Simulation summary

1. monoclinic P21/c HfO₂ with 6.25% cation-site Ho doping and 1.56% of O sites vacant for charge compensation, unstressed, disorder represented by a single Hf₃₀Ho₂O₆₃ quasirandom cell: r2SCAN+rVV10 CN_eff(Ho) 6.8, average length of bonds to Ho 2.264 angstrom, CN_eff(Hf) 6.6, average length of bonds to Hf 2.123 angstrom, CN_eff(O) 3.4, average length of bonds to O 2.129 angstrom